Calculated properties

NaTaBr6 (space group C2/m) by SG4 (remark: doubtful: it includes the strain energy of another functional's geometry) -> ΔE_f -1.12 eV/atom
monoclinic Na₂BiInSe₄ (sodium bismuth indium selenide) (space group P2/m) by TM (remark: doubtful: it includes the strain energy of another functional's geometry) -> ΔE_f -0.81 eV/atom